Calculations on palladium diffusing by the vacancy mechanism in cubic rhodium aluminide (RhAl) in Pm-3m (Rh-site substitutional–vacancy pair, vacancy also on the Rh site) with r²SCAN (remark: not checked against measurements; an upper bound; activation energies built on it missed their lab check) yield an E_m (3D) of 3.57 eV and a highest transition-state energy among the impurity hops, referenced to the ground-state impurity–vacancy complex of 2.81 eV.

With RPBE on r2SCAN geometries, we obtain for gold diffusing by the vacancy mechanism in cubic hafnium carbide (HfC) in Fm-3m (C-site substitutional–vacancy pair, vacancy also on the C site) (remark: not checked against measurements; activation energies built on it missed their lab check) an E_m (3D) of 3.68 eV and a highest transition-state energy among the impurity hops, referenced to the ground-state impurity–vacancy complex of 2.34 eV.